Simulation summary

[LDA] Ba4Sc2TaNbO12 [I4/mmm] (remark: doubtful): electron effective mass = 0.42 m_e
[LDA] Sn2Ge2S3Te [Pm]: electron effective mass = 0.35 m_e
[rVV10] Mo2S3Se [Pm] (remark: doubtful): electron effective mass = 0.70 m_e
[LDA] Hf2ZrS2Se4 [Cm] (remark: doubtful): electron effective mass = 0.50 m_e
[WC] BiSbSeTe2 [Cm]: electron effective mass = 0.11 m_e
[r²SCAN] HfZrS2Se2 [Cm] (remark: doubtful): electron effective mass = 0.59 m_e
[PW91] Cd5SeTe4 [Cm]: electron effective mass = 0.06 m_e
[r2SCAN+rVV10] MgSnGe4O6 [Pmm2]: electron effective mass = 0.42 m_e
[SCAN] Cs2HI [P4/mbm]: electron effective mass = 0.69 m_e
[rSCAN] InGaSSe [R3m]: electron effective mass = 0.15 m_e
[PBEsol] ScInGeSiO7 [P1]: electron effective mass = 0.43 m_e
[revPBE] Ga4AlP5 [R3m]: electron effective mass = 0.39 m_e
[LDA (VWN)] SnPtS4 [P2/m]: electron effective mass = 0.45 m_e
[PBEsol] Mg2Zn2SnGe3O12 [R3]: electron effective mass = 0.25 m_e
[r²SCAN] ZrTiCo2Sb2 [P-4m2]: electron effective mass = 1.83 m_e
[PBE] Pb2ZrTiO6 [Imm2]: electron effective mass = 0.94 m_e